Simulation summary

r2SCAN on HSE06 geometries run on monoclinic HfO2 [P21/c], Si on Hf's site next to Ta on Hf's site, charge 0, spin 1/2, about C1 symmetry, nucleus: O with 1 Si at 1.67 Å and 2 Hf at 2.13 to 2.18 Å, 1.67 Å from the atom with the most spin (remark: in a test radical the isotropic part was over 25% off the all-electron value) finished: ¹⁷O hyperfine coupling (A_xx + A_yy + A_zz)/3 = -68.5 MHz, anisotropic part b of the ¹⁷O hyperfine interaction (A∥ = a_iso + 2b) = -8.76 MHz